Compound	Case	Method	Remark	Result
decomposition of adsorbed SiH2N(C(CH3)(NCH3))(CH3) to adsorbed N,N'-dimethylacetamidinate and adsorbed SiH2 over Ru(0001)	Me-amd: N,N'-dimethylacetamidinate	rev-vdW-DF2	not checked against measurements	surface reaction energy ΔE, each adsorbate in its own cell -0.13 eV
monoclinic ZrO2	Si_Zr center, ground-state configuration in each charge state	HSE06	the supercell may bias an open shell's anisotropy; not checked against measurements	change in charged-state formation energy at EF = VBM, q = +1, hydrostatic ΔV/V = -1.5% 123 meV; change in charged-state formation energy at EF = VBM, q = +1, hydrostatic ΔV/V = +1.5% -112 meV; ΔE_form (+2% biaxial strain, (001) plane, q = +1, EF at VBM) 281 meV; ΔE^f (q = +1, EF = Ev, σ ∥ [100], ε = -1%) 36 meV; ΔE^f (q = +1, EF = Ev, σ ∥ [100], ε = +1%) -38 meV
otherwise H-covered Si(110)	band of the Si-Cl stretch of Cl bonded to Si (mixed with the motion of the slab's own bonds; one mode per cell) at the reacting site before the step Cl* + H* → HCl(g) (at two bonded surface atoms (Si-Cl and Si-H)), 1.3 nm² cell	r²SCAN+rVV10	not checked against measurements; this method's intensities are noisy on Si and Ge, and weak ones by twofold or more	out-of-plane IR intensity per cell 14 km/mol
α-quartz SiO2(0001) with 9.7 F per nm²	recoil ejection of SiF2 from the surface, kick along the outward normal to the group SiF2 as a whole, which has 2 Si-O bonds to the surface and whose Si lies 1.29 Å below the highest atom, 1.44 nm² cell at 0 K	r²SCAN+rVV10 on r²SCAN geometries	not checked against measurements	frozen-geometry removal energy E_rem of neutral SiF2 10.78 eV
interstitial O in amorphous In-Ga oxide (In:Ga = 3:1)	at a site where it rests at charge 0 as a peroxide ion, with O bonded to Ga at 2.03 Å, Ga at 2.03 Å, In at 2.22 Å, and O bonded to In at 2.25 Å, In at 2.29 Å	r²SCAN	a learned potential made the glass; not checked against measurements, and a related check on crystals missed; one site in one model	trap level Et − Ev (2-/0) 0.71 eV
amorphous form of InGaZnO4	O atom (neighbours Zn at 1.89 Å (which has 4 O), In at 2.14 Å (6 O), Zn at 2.20 Å (5 O), In at 2.21 Å (6 O)), melt-quench model no. 3, without defects, 1 eV smearing, energy calibration from the experimental ZnO peak position	r²SCAN with a full core hole	not checked against measurements; a learned potential made the glass	oxygen K-edge photoabsorption cross section at peak 1 of 4 0.88 Mb; peak absorption cross section at the oxygen K edge (2nd peak out of 4) 0.86 Mb; O K-edge NEXAFS cross section at the 3rd of 4 maxima 0.77 Mb; O K-edge XAS intensity at the top of peak 4 of 4 (as a cross section) 0.61 Mb
polar orthorhombic (Pca21) ZrO2 with Ga on 6.25% of the cation sites and compensating vacancies on 1.56% of the O sites	(001) film at -3% biaxial strain, one quasi-random Zr30Ga2O63 cell, single domain, axis 1 the long one and 3 along the polarization as counted from fluorite	r²SCAN+rVV10	not checked against measurements	C11 423 GPa; C22 399 GPa; C33 432 GPa; C23 164 GPa; C13 133 GPa; C12 211 GPa
clean (111) surface of copper in comparison with amorphous HfO2 bearing 6.7 OH per square nanometer	initial uptake of MoO2Cl2 after the inhibitor 3-hexyne (100 Pa; a full layer wherever it stays), precursor pressure at the surface 10 Pa	transition-state theory on r²SCAN+rVV10 (no better than guessing on published processes)	this method missed its lab check on sticking probabilities; first steps on ideal surfaces, not a film's selectivity; one patch of a glass that a learned potential made; the limits are for a further step that takes 1 s or no time; this approach missed its lab check on selectivity; uptake on Cu(111) is rough	lower estimate of log10 of the relative uptake rate, Cu(111) vs. HfO2, at T = 400 °C -2.2; lower estimate of log10 of the relative uptake rate, Cu(111) vs. HfO2, at T = 550 °C -4.8; upper bound on log10 of the uptake-rate ratio, Cu(111) to HfO2, at 400 °C 0.0; upper bound on log10 of the uptake-rate ratio, Cu(111) to HfO2, at 550 °C 0.0